Formula	System	Functional	Remark	Formation energy at the metal gate Fermi level, chemical potential from F$_2$ molecules [eV]
F_i in a supercell of m-HfO$_2$(010) between TiN(001) electrode slabs	2.0 Å from the electrode's outer plane at interface 1, 9.4×10¹³ per cm²	DFT (r2SCAN)	one site in one model; the defect moves or rebonds away from this site; includes another atom's leaving its site; includes a wider rearrangement of the stack; not checked against measurements	-5.52